- wurtzite AlN with Ca on 8.33% of the cation sites and Si on 8.33% of the cation sites, stress-free, one quasi-random Al40Ca4Si4N48 cell, uniform polarization reversal through the layered hexagonal structure: GGA-PBEsol (remark: not checked against measurements) polarization switching barrier 206.5 meV per formula unit, reaction energy of polarization switching, E<sub>final</sub> − E<sub>initial</sub>, without dopant rearrangement 1.9 meV per formula unit, spontaneous polarization P<sub>s</sub> (half the switched charge along c) 131.7 μC/cm²
- wurtzite-structure AlN alloyed with In at 8.33% cation-site occupancy, In atoms filling entire columns along c, stress-free, Al44In4N48 cell: r²SCAN longitudinal acoustic velocity along c (open circuit) 10.34 km s⁻¹
- the reaction Cu(CH3N(CH3)CH2C(CH3)O)(dmap)* → Cu(dmap)* + CH3N(CH3)CH2C(CH3)O* on Cu(111), dmap: 1-dimethylamino-2-propoxide: RPBE//rev-vdW-DF2 (remark: no saddle was found on the path) E<sub>a</sub> along the proposed path (from the adsorbed reactant) 0.37 eV
- zinc-blende SiGe in F-43m, vacancy of Ge next to a vacancy of Si, an ordered alloy, charge -3, spin 1/2, about C1 symmetry, nucleus: Ge with 3 Si at 2.42 to 2.45 Å, 3.41 Å from the atom with the most spin: DD-PBE0 on HSE06 geometries (remark: sensitive to the k-mesh) atomic spin population (Voronoi partitioning) 0.123 electrons
- loss of neutral PF<sub>3</sub> from RhH(PF<sub>3</sub>)<sub>4</sub>⁻ to form RhH(PF<sub>3</sub>)<sub>3</sub>⁻ in the gas phase: ωB97M-V//ωB97X-D3(BJ) (remark: not checked against measurements) E<sub>diss</sub> at 0 K 0.36 eV
- gas-phase dissociative electron attachment e⁻ + Mo(NtBu)Cl → MoCl⁻ + NtBu: r2SCAN-D4//ωB97X-D3(BJ) (remark: not checked against measurements; a ground state's spin is unsure) thermodynamic threshold energy at 0 K 3.38 eV
- gas-phase electron-impact dissociative ionization ZnCl + e⁻ → Zn⁺ + Cl + 2e⁻: r2SCAN-D4//ωB97X-D3(BJ) (remark: not checked against measurements) thermodynamic threshold energy at 0 K 11.78 eV
- rs-Al<sub>0.83</sub>Sc<sub>0.17</sub>N with 2.08 cation% Lu, stress-free, one quasi-random Al39Sc8LuN48 cell: LDA (remark: the same calculation in r2SCAN+rVV10 missed its lab check) energy relative to the wurtzite-type (B4) structure 107.4 meV per formula unit
- reaction Ni(cyclo[CCHCHCHCH])* → Ni* + cyclo[CCHCHCHCH]* on Ni-terminated δ-Ni2Si(100) (axes b < a < c): harmonic transition-state theory on optB88-vdW//rev-vdW-DF2 (remark: the same calculation in rev-vdW-DF2 missed its lab check on barriers; the saddle has no imaginary mode on a rigid slab) base-10 logarithm of the forward reaction rate constant in s⁻¹ at 200 °C 5.4, base-10 logarithm of the forward reaction rate constant in s⁻¹ at 300 °C 6.7, base-10 logarithm of the forward reaction rate constant in s⁻¹ at 400 °C 7.5, log10 of the reverse rate coefficient in s⁻¹ per surface site at 300 °C, for unit coverages of the reacting species 10.2
- gaseous GeBr4, name: germanium tetrabromide: binary-encounter-Bethe (BEB) theory on Hartree-Fock orbitals with an ωB97M-V threshold (remark: not checked against measurements) electron-impact total ionization cross section (TICS) at 100 eV 16.8 Å², electron-impact total ionization cross section (TICS) at 200 eV 12.6 Å², electron-impact total ionization cross section (TICS) at 500 eV 7.01 Å², electron-impact total ionization cross section (TICS) at 1000 eV 4.16 Å²
- the reaction CH3NC* → CH3N* + C* on Si-terminated C49-TiSi2(021) (axes a < c < b): optB88-vdW//rev-vdW-DF2 (remark: the same calculation in rev-vdW-DF2 missed its lab check) activation barrier relative to the adsorbed reactant 0.74 eV
- non-crystalline CaMgSi<sub>2</sub>O<sub>6</sub>, reaction Ca-O + H2O → Ca-OH + H-O of one molecule with one Ca-O bond, at one 2.24 Å bond picked for a low transition state, with the attacked Ca bonded to 5 O, and the leaving O to 1 Si, 1 Mg and 1 Ca at angles of 99° and 107° to the bond, at the transition state: r2SCAN+rVV10 (remark: a learned potential made the glass; other bonds change too; the attacked bond doesn't fully break) Bader charge on the attacked Ca atom 1.62 e, partial charge (Bader) on the leaving O -1.53 e, AIM charge on the oxygen atom from the reactant molecule -1.40 e, Bader charge q(H) of the transferred atom 0.63 e